Calculated properties

gaseous ZrCl(OH)3, name: chlorotrihydroxozirconium; ωB97M-V//ωB97X-D3(BJ) (remark: not checked against measurements; the ion is at best metastable; a dipole-bound anion wouldn't show in this basis); electron affinity (adiabatic) -0.03 eV
bare Ru(0001) slab, pentakis(dimethylamido)tantalum adsorbed on a full inhibitor layer of acetylacetone (enol) (bound by Hacac → C5H7O2* + ½ H2; 2.5 per nm²), less one molecule per cell,, simulation cell cross-section 1.57 nm²; transition-state theory on rev-vdW-DF2//r2SCAN+rVV10 (remark: not checked against measurements; with estimated vibrations); Arrhenius desorption activation energy of the intact molecule at 250 °C 0.82 eV; log10 k_des (k_des in s⁻¹) for desorption of the intact molecule at 150 °C 9.8; log10 k_des (k_des in s⁻¹) for desorption of the intact molecule at 250 °C 11.7; log10 k_des (k_des in s⁻¹) for desorption of the intact molecule at 350 °C 13.0
clean InP(110), reaction AsH3(g) → AsH2* + H* (dissociative adsorption; AsH2 goes to the In atom and H to the P atom) at two top atoms that surface each other across a trough (bare In and bare P), 1.47 nm² cell; r2SCAN+rVV10; ΔE_ZPE for the forward barrier from the adsorbed state -0.10 eV; ZPE correction to the TS energy (relative to separated reactants) -0.05 eV; zero-point energy correction to the adsorption energy before reaction 0.05 eV; zero-point correction to the reaction energy (from the separated reactants to the product) 0.04 eV
periodic (100) heterostructure of rutile-structured TiO2 and HfO2, 1 and 3 cation planes in turn, stress-free, space group P2, the ideal rutile cell's axes, single domain at 0 K and fixed strain; PBEsol (remark: the same calculation in r2SCAN+rVV10 missed its lab check; undoped rutile TiO2 comes out much too soft); orientationally averaged static dielectric constant 29.4; out-of-plane static relative permittivity 30.0; static εr (E ∥ a) 30.0; static dielectric tensor component εbb 31.0; εc(0) 27.0
amorphous InGaZnO4 of low density (4.75 g/cm³), O atom (bonded to 1 In and 2 Zn; 3.30 Å from the defect) at interstitial H (charge -1; as H on metal; nearest metals In at 1.9 Å, Zn at 1.9 Å, In at 2.3 Å, Ga at 3.1 Å and In at 3.3 Å); r²SCAN (remark: such values missed their lab check; a learned potential made the glass; usually not the lowest form at this charge; includes a lasting rearrangement of the glass); C_Q (e²qQ/h) of ¹⁷O 4.71 MHz; electric-field-gradient (EFG) asymmetry η 0.89
cobalt monosilicide [P213, cubic], substitutional P on the Co site (PCo); PBEsol (remark: not checked against measurements; may not be converged with the cell's size); defect formation energy relative to the lowest-energy P site at the Co-rich limit where a native defect becomes spontaneous 5.93 eV; defect formation energy relative to the lowest-energy P site at the Si-rich limit where a native defect becomes spontaneous 1.86 eV; E_f − E_f,min for P sites at mid-range chemical potentials 3.90 eV
calcium difluoride [Fm-3m, cubic], substitutional Na on the Ca site (NaCa), in the q = -1 charge state; r²SCAN; F Bader charge averaged over 8 atoms located 2.4 Å from the center of the defect -0.84 e; Ca Bader charge averaged over 7 atoms located 3.8 Å from the center of the defect 1.69 e
cubic Y2O3 [Ia-3], interstitial W; HSE06 (remark: a lower state may be missing; spin-orbit coupling matters here, and is left out; less sure for a partly filled d or f shell; a charge may not be stable; the host's gap may be too narrow; this method missed its lab check); charge-state transition level (5+/4+) referenced to the VBM 1.73 eV; charge-state transition level (5+/4+) under the CBM 3.92 eV; charge-state transition level (3+/2+) referenced to the VBM 3.28 eV; charge-state transition level (3+/2+) under the CBM 2.37 eV; charge-state transition level (2+/+) referenced to the VBM 3.50 eV; charge-state transition level (2+/+) under the CBM 2.15 eV
bare Co(0001), ordered monolayer of the phosphonic acid C11H25O3P (R-PO(OH)2 → RPO3H* + ½ H2, R = undecyl), 3.17 molecules per nm², 1 per cell; rev-vdW-DF2 (remark: this kind of calculation missed its lab check; such changes were mostly too negative); work function change upon coating -1.02 eV
vitreous Si3N4, reaction Si-N + H2S → Si-SH + H-N of one molecule with one Si-N bond, product state at one 1.82 Å bond chosen for a low-energy transition state, attacked Si bonded to 4 N, leaving N bonded to 3 Si at 90° and 134° to that bond; r2SCAN+rVV10 (remark: a learned potential made the glass; other bonds change too); Bader atomic charge Q of the attacked silicon centre 3.00 e; atoms-in-molecules (AIM) net charge of the leaving nitrogen -1.93 e; Bader charge of the sulfur from the molecule -0.70 e; net Bader charge on the transferring H 0.40 e
iridium monosilicide [Pnma, orthorhombic], one O atom captured by the Ir monovacancy, O coordination: 2 Si + 1 Ir, vacancy E_f included, O ref.: H2O with H2 evolved, Ir ref.: pure element; r2SCAN+rVV10 on rescaled r2SCAN geometries (remark: not checked against measurements); energy of solution ΔE_sol (ZPE not included) 2.04 eV; solution energy E_sol with r²SCAN ZPE 1.83 eV
amorphous InGaO_x (In/Ga = 1/5), O atom (bonded to 1 In and 2 Ga; 2.49 Å from the defect) at an O vacancy holding two H (charge 0; as two H on metals; the missing O was bonded to 1 In and 3 Ga; nearest metals Ga at 2.1 Å, Ga at 2.1 Å, In at 2.3 Å, Ga at 2.8 Å and In at 3.5 Å); HSE06 on r2SCAN geometries (remark: such values missed their lab check; a learned potential made the glass); C_Q (e²qQ/h) of ¹⁷O 3.66 MHz